We ran DFT-PBEsol on ScVAlAs (space group Pmn21) and found that its formation energy is -0.49 eV atom⁻¹.
When TaHgS2 (space group R-3m) is calculated with DFT-PBEsol, the lattice parameter along the a axis is 3.293 Å, the unit cell dimension c is 26.42 Å, the calculated density is 8.947 g/cc, the mean distance to the closest neighbouring atom is 2.667 Å and the minimum nearest-neighbour distance is 2.459 Å.
We ran PET-MAD-S 1.6 (machine-learned potential) on InBP2 (space group R3m) and found that its cell volume per atom is 18.2 Å³ per atom.
When TaWC (space group P3m1, trigonal) is calculated with DFT-PBEsol (remark: without LO-TO splitting), the highest optical phonon frequency at Γ is 682 cm⁻¹.
We ran DFT-HSE06 on CdHgSe₂ (space group P4̄m2, tetragonal) and found that its theoretical band gap E_g is 0.58 eV.
When the (0001) surface of W3Mn (space group R-3m) (5.3 Å film) is calculated with DFT (LDA), the mean distance to the closest neighbouring atom is 2.438 Å, the slab thickness d between the centres of the outermost atoms is 3.866 Å and the minimum nearest-neighbour distance is 2.304 Å.
When a 2D sheet of yttrium monochloride (YCl) is calculated with AM05, the workfunction is 4.63 eV.
We ran RPBE+D3 on the (001) surface of BeO (space group P42/mnm) (12.1 Å film) and found that its electron affinity is 0.46 eV. Experimentally, BeO (P63mc) has an electron affinity of 1.5 eV.